First-principles data

With r2SCAN, we obtain for Sc$_4$TiPd$_5$ intermetallic (P4/mmm) an interband ε2 (3 eV) of 5.4 and an interband ε2 (5 eV) of 14.
With r2SCAN+U, we obtain for copper cobalt oxide (CuCo$_{11}$O$_{16}$) (P2/m) an elastic constant (C11) of 346 GPa, an elastic constant (C12) of 126 GPa, an elastic constant (C13) of 178 GPa, an elastic constant (C22) of 343 GPa, an elastic constant (C23) of 173 GPa and an elastic constant (C33) of 296 GPa.
Calculations on cobalt nickel silicide (Co$_2$NiSi) (I$\bar{4}$m2) with r2SCAN yield an absorption of a small sphere in water (400 to 700 nm) of 14 μm²/μm³ and an absorption of a small sphere in water (700 to 1350 nm) of 4.9 μm²/μm³.
With r2SCAN, we obtain for alumotantite (AlTaO$_4$) an electrons per atom (filled shells, Al 3p) of 0.6, a band centre from the valence band top (filled shells, Al 3p) of -4.17 eV, an electrons per atom (filled shells, Ta 5d) of 2.3, a band centre from the valence band top (filled shells, Ta 5d) of -3.92 eV, an electrons per atom (filled shells, O 2p) of 5.0 and a band centre from the valence band top (filled shells, O 2p) of -2.66 eV.